crystal  symmetry  case  theory  result
gallium arsenide  #216  Ga vacancy at the undissociated screw dislocation, Burgers vector 1/2⟨110⟩, line along ⟨110⟩, core structure: glide set, reconstructed with a double period, one defect per 16.0 Å of line  r2SCAN  distance of the lowest-energy site from the dislocation core centre, charge state -1 1.3 Å; percentage excess in Voronoi volume, in the pristine core, at its preferred site in charge state -1 5.3 %
silicon  #227  silicon interstitial at the 90° Shockley partial, Burgers vector 1/6⟨112⟩, line along ⟨110⟩, glide plane (111), core structure: glide set, with the single-period reconstruction, one defect per 15.4 Å of line  r2SCAN  distance of the lowest-energy site from the dislocation core centre, charge state 0 0.8 Å; percentage excess in Voronoi volume, in the pristine core, at its preferred site in charge state 0 1.8 %